Simulation summary

Within DFT-r2SCAN, an O atom (bonded to 1 In and 2 Zn; 3.30 Å from the defect) at an O vacancy holding two H (charge +2; as one H on metal and a hydroxyl; the missing O was bonded to 4 In; nearest metals In at 2.3 Å, In at 2.3 Å, In at 2.3 Å, In at 2.6 Å and Ga at 3.6 Å) in reduced-density amorphous InGaZnO4 (ρ = 5.53 g cm⁻³) (remark: not checked against measurements; a learned potential made the glass; without the cell's charged background, about 0.2 eV higher per unit of positive charge; with the core hole its sign may differ) is found to have an O 1s XPS binding energy shift (initial-state approximation) referenced to the mean of all O sites in the defect-free film of -0.53 eV and an initial-state ΔBE(O 1s) vs. the same atom without the defect of 0.18 eV.